DFT results

At the HSE06 level, a neutral vacant Ti site (Vac_Ti) (site 3 of 4) in triclinic Ti3Se5 (space group P-1) (periodic cell with 32 atoms) shows a density of states within about 0.4 eV of the Fermi level of 0.353 states/eV per atom.

According to HSE06, the (001) facet of monoclinic MgNaRbO2 (space group C2/c) (9.3 Å thick layer) has an ionization potential of 4.22 eV.

At the HSE06 level, the (100) surface of CaZn2GaSi (space group I-4m2) (4.0 Å film) (remark: doubtful) shows a density of states within about 0.2 eV of the Fermi level of 0.314 states/eV per atom.

According to r2SCAN, the (100) facet of orthorhombic ZnHg2O3 (space group Cmc21) (10.5 Å thick layer) has a mean distance to the nearest neighbour of 2.004 Å, a distance between the film's outermost nuclei of 8.469 Å and a shortest distance between two atoms of 1.909 Å.